{"compound": "InGa2AlO6", "space_group": "No. 146", "system": "R3-type order, 42% pairs of dissimilar atoms", "method": "PBE+D3(BJ)", "remark": "doubtful: it includes the strain energy of another functional's geometry", "configurational energy relative to the ordered R3 structure containing 100% unlike pairs [meV atom⁻¹]": 5.399}